Simulation summary

hybrid DFT (HSE06) predicts that Cd substituting for Zn (site 1 of 3) in Hg2Zn3Se5 in Cm (1 in 9) (remark: doubtful: it includes the strain energy of another functional's geometry) has a substitutional energy of 0.15 eV. DFT (r2SCAN) predicts that the neutral N vacancy (site 2 of 4) in N$_{3}$Nb$_{2}$Ta in P$\bar{3}$m1, #164 (48-atom host supercell) has a N(E) within ~0.4 eV of E$_{F}$ of 0.221 states/eV per atom. BEEF-vdW gives a neutral Kr interstitial in K7TaAs4 in Pmn21 (24-atom cell, from the pure elements) (remark: doubtful: it includes the strain energy of another functional's geometry) a formation enthalpy of 1.64 eV. PET-OMat-S (machine-learned potential) predicts that Al$_{5}$B$_{2}$N$_{7}$ in R3m, #160 has an E$_{form}$ of -1.15 eV per atom. DFT (r2SCAN) predicts that AuBa$_{2}$Cu(11$\bar{2}$0) in R3m, #160 (thickness t = 9.1 Å) has a work function φ of 2.51 eV. DFT (r2SCAN) predicts that BaRh$_{2}$Zn(11$\bar{2}$0) in R3m, #160 (thickness t = 8.7 Å) has an average nearest-neighbour interatomic distance of 2.622 Å, a slab thickness between the outermost nuclei of 6.944 Å and a shortest interatomic distance d$_{min}$ of 2.464 Å. rev-vdW-DF2 predicts that Re$_{3}$S$_{4}$SnTe$_{4}$ in R3m, #160 has a N(E) within ~0.4 eV of E$_{F}$ of 0.418 states/eV per atom. DFT-PBEsol gives CdPb$_{3}$SeTe$_{3}$(010) in Amm2, #38 (thickness t = 13.2 Å) (remark: doubtful: the cell's symmetry or starting geometry may have kept it from a lower structure) a surface formation energy of 0.49 J m-2. hybrid DFT (HSE06) predicts that LaRhScSi$_{2}$(100) in I$\bar{4}$m2, #119 (thickness t = 4.2 Å) (remark: doubtful: it includes the strain energy of another functional's geometry) has a surface formation energy of 1.36 J m-2. HISS gives the (11-20) surface of BaAgSi in P63/mmc (4.4 Å film) a N(E) within ~0.2 eV of E$_{F}$ of 0.619 states/eV per atom. optB88-vdW gives a sheet of PdN2O6 in P21/c (1 layer) a CBM depth below vacuum of 5.56 eV. DFT (r2SCAN) gives the neutral H interstitial in ordered In$_{0.75}$Ga$_{0.25}$As in R3m, #160 (48-atom host supercell) (remark: doubtful: the moment doesn't fit the electron count, so bands are partly filled on this k-mesh) a total magnetization of the cell of 0.744 μ_B and a largest local magnetic moment (spin contribution) of 0.047 μ_B.